compound & method & remark & result \\
\hline
CH$_{3}$CCH_ads → CH$_{3}$CC_ads + H_ads on aluminum-terminated theta-phase CuAl$_{2}$(001) & rev-vdW-DF2 & this method missed its lab check & E$_{a}$ from the adsorbed reactant 1.56 eV; apparent activation barrier, referenced to the gas-phase reactant -0.65 eV \\
H-transfer step from adsorbed CH$_{3}$C(C)CH$_{3}$ to the Ru(0001) surface, CH$_{3}$C(C)CH$_{3}$* → CH$_{3}$C(C)CH$_{2}$* + H* & rev-vdW-DF2 & this method missed its lab check & E$_{a}$ from the adsorbed reactant 0.71 eV \\
reaction C6H6* → CHCHCHCHCHCH* on Rh(111) & r2SCAN+rVV10//rev-vdW-DF2 & the same calculation in rev-vdW-DF2 missed its lab check; the slab's lower magnetic state isn't used & E$_{a}$ from the adsorbed reactant 1.49 eV; apparent activation barrier, referenced to the gas-phase reactant -1.32 eV \\
Al(CH$_{3}$)F$_{2}$(ads) → AlF$_{2}$(ads) + CH$_{3}$(ads) on Mo(111) & optB88-vdW//rev-vdW-DF2 & the same calculation in rev-vdW-DF2 missed its lab check & E$_{a}$ from the adsorbed reactant 0.64 eV; apparent activation barrier, referenced to the gas-phase reactant -2.30 eV \\